{"formula": "B2SbAs", "sg": "Cm", "case": "+1% uniaxial strain along [100]", "xc": "r2SCAN-L", "hole mass (harmonic mean over directions) [m_e]": 0.290, "energy relative to the unstrained cell [meV/atom]": 1.128, "uniaxial stress, positive in tension [GPa]": 2.366}
{"formula": "C8O4Se2", "sg": "Pnnm", "case": "at 2 gigapascals", "xc": "N12", "calculated band gap [eV]": 1.2}
{"formula": "Al2TiO5", "sg": "Pnnm", "case": "+1% biaxial strain in the (010) plane", "xc": "DFT-r2SCAN", "energy relative to the unstrained cell [meV/atom]": 1.788, "mean in-plane stress, positive in tension [GPa]": 2.840}
{"formula": "Mn4Ni5", "sg": "I4/mmm", "xc": "DFT-r2SCAN", "remark": "not the ground state", "density of states within about 0.2 eV of the Fermi level [states/eV per atom]": 0.604, "spin polarisation near the Fermi level [%]": -46.03, "largest spin moment on one atom [μB]": 3.715}
{"formula": "NiSb4Te7", "sg": "P-3m1", "xc": "optPBE-vdW", "volume [Å³ per atom]": 31}
{"formula": "CrSn2O6", "sg": "P42/mnm", "case": "under uniaxial strain of -2.4% in the [110] direction", "xc": "v2-sregTM", "onset of strong absorption (10 per μm) [eV]": 1.712, "reflectance at 589 nm [%]": 17.98, "refractive index at 589 nm": 2.320, "extinction coefficient at 589 nm": 0.541, "refractive index at 193 nm": 1.883, "extinction coefficient at 193 nm": 1.222}
{"formula": "Ti7Fe4Co2", "sg": "C2/m", "case": "at 3 gigapascals", "xc": "DFT-r2SCAN", "remark": "doubtful", "net moment [μB per atom]": 0.5}
{"formula": "Ni3In", "sg": "Pm-3m", "case": "+5.4% shear strain between [110] and [001]", "xc": "DFT-PBEsol", "density of states within about 0.2 eV of the Fermi level [states/eV per atom]": 1.046, "mean Fermi velocity [10⁵ m/s]": 2.298, "spin polarisation near the Fermi level [%]": -44.74, "largest spin moment on one atom [μB]": 0.252, "energy relative to the unstrained cell [meV/atom]": 12.16, "shear stress [GPa]": 5.805}
{"formula": "FeTi2Ga2", "sg": "P4/mbm", "xc": "DFT-r2SCAN", "net moment [μB per atom]": 0.2}
{"formula": "Mn3MoO6", "sg": "R-3", "xc": "optB88-vdW+U", "net moment [μB per atom]": 1.5}
{"formula": "HfSe2", "sg": "P63/mmc", "xc": "r2SCAN+D3(BJ)", "shear modulus (Hill average) [GPa]": 19.65, "Young's modulus (Hill average) [GPa]": 50.28, "energy relative to the Pnma structure [meV/atom]": -60.35, "Poisson's ratio (Hill average)": 0.279}
{"formula": "PtZn2Ge", "sg": "P63/mmc", "case": "+1.5% (0001) biaxial strain", "xc": "DFT-r2SCAN", "density of states within about 0.2 eV of the Fermi level [states/eV per atom]": 0.159, "energy relative to the unstrained cell [meV/atom]": 7.102, "mean in-plane stress, positive in tension [GPa]": 4.641}